| formula | case | functional | remark | energy along the normal that the reflected F lacks to escape [eV] | lateral kinetic energy of the reflected F (as it comes clear) [eV] |
|---|---|---|---|---|---|
| isolated graphene monolayer | one impact of a neutral 25 eV F atom, incident along the normal, aimed at a point 0.1 Å from the highest C atom, on a line that passes 0.10 Å from C at the top and 1.36 Å from C at the top, slab at 0 K | r2SCAN molecular dynamics | not checked against measurements; one trajectory, not a mean | 0.81 | 0.07 |